Crystal & Symmetry & System & Method & Incompressibility [GPa] & measured \\
\hline
YAlF6 & Fm-3m & no spin & DFT (PBE) & 91 & - \\
UO$_{2}$Br & Cmcm, orthorhombic & - & r²SCAN+rVV10 & 51 & - \\
VLiRb$_{2}$O$_{4}$ & Cmc2$_{1}$, orthorhombic & - & r²SCAN+rVV10 & 42 & - \\
BiAuSr & P-6m2, hexagonal & - & DFT (r2SCAN) & 46 & - \\
Au$_{2}$PtCaSi & P4/nmm, tetragonal & - & DFT (r2SCAN) & 108 & - \\
Cr$_{2}$VC$_{2}$ & Cmcm, orthorhombic & - & DFT (PBE) & 290 & - \\
La2Zr2As2O3 & I4/mmm & - & DFT (r2SCAN) & 90 & - \\
Ga$_{2}$BaGe$_{2}$O$_{8}$ & C2/c, monoclinic & - & r²SCAN+rVV10 & 71 & - \\
GdCu3Al2 & Cmmm & - & DFT (r2SCAN) & 112 & - \\
Ir$_{2}$LaSi & I4$_{1}$/amd, tetragonal & - & DFT (PBE) & 160 & - \\
PdBaS$_{2}$ & Cmcm, orthorhombic & - & r²SCAN+rVV10 & 49 & - \\
MnCaSi & P4/nmm, tetragonal & - & DFT (r2SCAN) & 58 & - \\
cobalt monoboride (CoB) & Pnma, orthorhombic & - & DFT (r2SCAN) & 326 & - \\
W$_{2}$Ta$_{3}$C$_{4}$ & R-3m, rhombohedral & no spin & DFT (r2SCAN) & 338 & - \\
Nb$_{3}$ZrO$_{6}$ & R-3, rhombohedral & - & DFT (PBE) & 134 & - \\
Ga$_{6}$ZnTi$_{3}$ & Cmmm, orthorhombic & - & DFT (r2SCAN) & 116 & - \\
Ta2W5C2 & I4/mmm & - & DFT (r2SCAN) & 315 & - \\
BeTiB & P6$_{3}$/mmc, hexagonal & - & DFT (r2SCAN) & 185 & - \\
Mg$_{4}$Sc$_{4}$B$_{6}$O$_{5}$ & R-3m, rhombohedral & - & DFT (PBE) & 167 & - \\
ZrSiSe & P4/nmm & - & DFT (r2SCAN) & 73 & bulk modulus = 80 GPa (tetragonal P4/nmm, 298 K, Birch-Murnaghan fit, B0' = 16, high-pressure synchrotron XRD) \\
Os$_{6}$YLuB$_{4}$ & P6/mmm, hexagonal & - & DFT (r2SCAN) & 276 & - \\
Re$_{2}$W$_{2}$ScB$_{5}$ & Cmcm, orthorhombic & - & DFT (r2SCAN) & 318 & - \\
SrCaAu2Si2 & P-6m2 & - & DFT (r2SCAN) & 70 & - \\
lithium hexaboride (LiB$_{6}$) & Fm-3m, cubic & - & DFT (PBE) & 183 & - \\
Re$_{3}$MoHf$_{2}$ & P6$_{3}$/mmc, hexagonal & - & DFT (PBE) & 243 & - \\
titanium nitride (TiN) & P6$_{3}$/mmc, hexagonal & - & DFT (r2SCAN) & 292 & TiN (rock-salt, Fm-3m): bulk modulus = 318 GPa \\
RbNb2MoRe3Te6 & Pm & - & DFT (r2SCAN) & 21 & - \\
La2CuInSe3S2 & Cmc21 & - & r²SCAN+rVV10 & 79 & - \\
SmRu2SiC & Cmcm & - & DFT (PBE) & 180 & - \\
BaH$_{3}$BO$_{4}$ & P-1, triclinic & - & r²SCAN+rVV10 & 59 & - \\
Os$_{2}$CeB$_{2}$ & Fddd, orthorhombic & no spin & DFT (r2SCAN) & 211 & - \\
Co$_{2}$Pr$_{2}$SiC & Immm, orthorhombic & - & DFT (PBE) & 110 & - \\